Computed values

CaNi5P3 (Cmcm) was studied in r2SCAN, where its calculated band gap equals 0.00 eV.
Within HSE06+D3, BiAuSCl2 (Cmcm) (no spin) is found to have a calculated band gap of 2.26 eV.
Within HSE06, monoclinic TcIrFe2O8 (No. 3) is found to have a calculated band gap of 0.30 eV.
monoclinic W2NiCl8 (No. 12) was studied in r2SCAN+U+rVV10, where its calculated band gap equals 2.10 eV.
Within HSE06, monoclinic WBi2O6 (No. 13) is found to have a calculated band gap of 3.34 eV.
hexagonal ThCaTe2 (No. 194) was studied in HSEsol, where its calculated band gap equals 0.12 eV.
Within PBE, orthorhombic FeScB4 (No. 65) (treated as non-magnetic) is found to have a calculated band gap of 0.00 eV.
tetragonal AlLiGeSe4 (No. 82) was studied in HSEsol, where its calculated band gap equals 2.71 eV.
trigonal YLu2O3F3 (No. 164) was studied in DD-r2SCANH with spin-orbit coupling, where its calculated band gap equals 8.30 eV.
orthorhombic WYLa2N5 (No. 69) was studied in HSE06, where its calculated band gap equals 1.30 eV.
Within r2SCAN, tetragonal CuDy2O4 (No. 139) (remark: 4f levels left out) is found to have a calculated band gap of 0.33 eV.
Within r2SCAN+U, Sr2FeTcO6 (I4/m) is found to have a calculated band gap of 0.00 eV.